| Crystal | Symmetry | System | Method | Result |
|---|---|---|---|---|
| BaPdSb | Pnma | no spin | r²SCAN | ρ_calc 7.45 g/cm3; cohesive energy of the solid 3.83 eV atom⁻¹; D(E_F) 0.787 per eV per atom |
| SrBi2O6 | P-31m | - | r²SCAN+rVV10 | ρ_calc 7.03 g/cm3; ΔE vs. competing phases 33 meV per atom; cohesive energy of the solid 4.23 eV atom⁻¹ |